DFT results

Calculations on ScNiBi(110) covered by YF$_{3}$(010) with r2SCAN+rVV10 with HSE06 band edges yield a valence offset (film less substrate) of -7.36 eV and a conduction offset (film less substrate) of 2.75 eV. Calculations on I4/mmm Ca4Bi2O(001) on P63/mmc BaAgSb(10-10) with r2SCAN+rVV10 yield a work of separation of 0.76 J/m², a shortest distance across of 3.00 Å and an interface dipole of -0.78 eV. Calculations on Pnma Fe3C(010) on R-3c Fe2O3(0001) with r2SCAN+rVV10 (remark: this method failed a lab check: work of separation) yield a work of separation of 3.30 J/m². Calculations on P63/mmc MnSb(10-10) on Pnma SrZrO3(001) with r2SCAN+rVV10 with HSE06 band edges (remark: this method failed a lab check: a barrier's change between two metals on one substrate) yield an electron barrier of 1.44 eV and a hole barrier of 3.86 eV. With r2SCAN, we obtain for a largely disordered AlZn gate on amorphous ZrO$_{2}$ (remark: a learned potential made the glass) a work function of the parted electrode of 4.196 eV and a unrelaxed work of separation of 2.234 J/m². With r2SCAN+rVV10, we obtain for HfSiO$_{4}$(101)/MgSiAs$_{2}$(110) a work of separation of 1.36 J/m², a shortest distance across of 1.82 Å and an interface dipole of -2.28 eV. With r2SCAN+rVV10 with HSE06 band edges, we obtain for rhombohedral BaTiO$_{3}$(11-20) covered by Cu$_{3}$VSe$_{4}$(110) a valence offset (film less substrate) of 2.17 eV and a conduction offset (film less substrate) of 0.20 eV. Calculations on a hexagonal La(0001)/trigonal Si$_{3}$N$_{4}$(10-10) Schottky contact with r2SCAN+rVV10 with HSE06 band edges (remark: this method failed a lab check: a barrier's change between two metals on one substrate) yield an electron barrier of 3.30 eV and a hole barrier of 2.84 eV. With dielectric-dependent PBE0, we obtain for amorphous In$_{2}$Si$_{2}$O$_{7}$ on GaSb (remark: a learned potential made the glass; this method failed its lab check) a computed insulator gap of 5.193 eV. With r2SCAN with HSE06 band edges, we obtain for HfRu on top of InAs(001) (remark: this method failed its lab check) an electron barrier of -0.42 eV and a hole barrier of 0.67 eV. Calculations on Ru$_{2}$Si on top of N-terminated diamond(110) with r2SCAN yield an interface energy of 6.96 J/m². Calculations on CoAsS(120)/ZnCN$_{2}$(110) with r2SCAN+rVV10 yield a work of separation of 0.61 J/m², a shortest distance across of 2.01 Å and an interface dipole of -0.88 eV. With a dielectric-dependent hybrid + spin-orbit coupling, we obtain for a β-AlIn$_{x}$Ga$_{1-x}$O$_{3}$ (x = 0.25)/β-Al$_{1.25}$In$_{0.25}$Ga$_{0.5}$O$_{3}$ heterostructure on a (001) β-Ga$_{2}$O$_{3}$ substrate (remark: this method failed a lab check: barrier for holes) a hole barrier from the first layer into the second of 0.087 eV. With r2SCAN, we obtain for W alloyed with Zr (T = 650 K) a free energy of segregation to grain boundaries of -0.835 eV, a segregation energy at the deepest site of -0.948 eV and a volume added per dissolved atom of 4.238 Å³. Calculations on Sr$_{4}$P$_{2}$O(001)/Zr$_{3}$GeO$_{8}$(001) with r2SCAN+rVV10 yield a work of separation of 1.09 J/m², a shortest distance across of 2.50 Å and an interface dipole of -2.00 eV. Calculations on MgAl$_{2}$O$_{4}$(100)/VN(100) with r2SCAN+rVV10 (remark: an idealized interface; this method failed its lab check) yield an inverse interface capacitance with frozen ions of 0.8 m²/F and an added equivalent oxide thickness with frozen ions of 0.3 Å.